At the r2SCAN+rVV10 shifted to the HSE06 gap level, C$_5$H$_3$N$_3$OS (C2/c, #15) shows a refractive index in the long-wavelength limit of 1.92, a high-frequency dielectric constant of 3.69, a RI at 589 nm of 2.01, a static electronic birefringence of 0.675, a birefringence at a wavelength of 589 nm of 0.800 and an Abbe number (ν$_d$) of 13.

At the r2SCAN+U+rVV10 shifted to the HSE06 gap level, TlCdVBr6 (C2) shows a refractive index in the long-wavelength limit of 2.04, a high-frequency dielectric constant of 4.17, a RI at 589 nm of 2.22, a static electronic birefringence of 0.049, a birefringence at a wavelength of 589 nm of 0.167 and an energy at which direct absorption first reaches 1 per micrometre of 2.24 eV.

According to r2SCAN shifted to the HSE06 gap, perovskite-type copper(II) tantalate (Pmmm, #47) has a refractive index in the long-wavelength limit of 2.14, a high-frequency dielectric constant of 4.58, a RI at 589 nm of 2.20, a static electronic birefringence of 0.104, a birefringence at a wavelength of 589 nm of 0.116 and an Abbe number (ν$_d$) of 27.

At the r2SCAN+rVV10 shifted to the HSE06 gap level, Rb$_2$ZrTe$_3$ (P2$_1$/c, #14) shows a refractive index in the long-wavelength limit of 3.07, a high-frequency dielectric constant of 9.43, a RI at 589 nm of 3.32, a static electronic birefringence of 1.157, a birefringence at a wavelength of 589 nm of 0.104 and an energy at which direct absorption first reaches 1 per micrometre of 0.80 eV.

According to r2SCAN+rVV10 shifted to the HSE06 gap, C$_{21}$H$_{28}$Cl$_6$O$_3$ (P1, #1) has a refractive index in the long-wavelength limit of 1.69, a high-frequency dielectric constant of 2.87, a RI at 589 nm of 1.72, a static electronic birefringence of 0.108, a birefringence at a wavelength of 589 nm of 0.119 and an Abbe number (ν$_d$) of 39.

According to r2SCAN+U shifted to the HSE06 gap, Fr$_2$LiMnO$_4$ (Cmc2$_1$, #36) has a refractive index in the long-wavelength limit of 1.85, a high-frequency dielectric constant of 3.41, a RI at 589 nm of 1.89, a static electronic birefringence of 0.036, a birefringence at a wavelength of 589 nm of 0.043 and an Abbe number (ν$_d$) of 25.

According to r2SCAN+rVV10 shifted to the HSE06 gap, C$_8$H$_8$FNO$_2$ (P2$_1$/c, #14) has a refractive index in the long-wavelength limit of 1.71, a high-frequency dielectric constant of 2.91, a RI at 589 nm of 1.74, a static electronic birefringence of 0.128, a birefringence at a wavelength of 589 nm of 0.147 and an Abbe number (ν$_d$) of 29.

At the r2SCAN+rVV10 shifted to the HSE06 gap level, K3Pb2US6 (C2/m) shows a refractive index in the long-wavelength limit of 2.41, a high-frequency dielectric constant of 5.79, a RI at 589 nm of 2.59, a static electronic birefringence of 0.239, a birefringence at a wavelength of 589 nm of 0.334 and an energy at which direct absorption first reaches 1 per micrometre of 2.64 eV.